{"compound": "CdBeZn₂S₄", "space_group": "P3m1", "method": "PET-OMat-S (machine-learned potential)", "enthalpy of formation [eV atom⁻¹]": -0.76}
{"compound": "Ta₃VC₂", "space_group": "Pm", "method": "N12", "enthalpy of formation [eV atom⁻¹]": -0.61}
{"compound": "Ru₂AuAl₃", "space_group": "Cmmm", "method": "hybrid DFT (HSE06)", "enthalpy of formation [eV atom⁻¹]": -0.82}
{"compound": "KGaGeSeS₃", "space_group": "P1", "method": "DFT-PBEsol", "enthalpy of formation [eV atom⁻¹]": -0.70}
{"compound": "CdHg₂Zn₃Te₆", "space_group": "Pmm2", "method": "PBEsol+D3(BJ)", "remark": "doubtful: it includes the strain energy of another functional's geometry", "enthalpy of formation [eV atom⁻¹]": -0.20}
{"compound": "Mg6In2N", "space_group": "P4/mmm", "method": "r2SCAN+rVV10", "enthalpy of formation [eV atom⁻¹]": -0.34}
{"compound": "LaAg₂GeSi", "space_group": "I4mm", "method": "hybrid DFT (HSE06)", "enthalpy of formation [eV atom⁻¹]": -0.51}
{"compound": "CaCdHf₂O₆", "space_group": "Imm2", "method": "MACE-MPA-0 (machine-learned potential)", "enthalpy of formation [eV atom⁻¹]": -3.11}
{"compound": "KTlCu₂Cl₄", "space_group": "I222", "method": "DFT (LDA)", "enthalpy of formation [eV atom⁻¹]": -1.05}
{"compound": "Ba₂NbSnO₆", "space_group": "P4/mmm", "method": "MACE-MPA-0 (machine-learned potential)", "enthalpy of formation [eV atom⁻¹]": -2.62}
{"compound": "TaW₃Mo₄", "space_group": "Pmmm", "method": "DFT-PBEsol", "enthalpy of formation [eV atom⁻¹]": -0.08}
{"compound": "MgZn5Se2Te4", "space_group": "P3m1", "method": "DFT (r2SCAN)", "enthalpy of formation [eV atom⁻¹]": -0.73}